DFT results

| Formula | Space group | Theory | Remark | Excess enthalpy over a mechanical mixture of I4/mcm SrTiO3 and I4/mcm BaTiO3 [meV atom⁻¹] |
|---|---|---|---|---|
| ordered Ba0.5Sr0.5TiO3 | #225 | DFT (r2SCAN) | doubtful: the cell and its end members may not have kept one structure | 7.821 |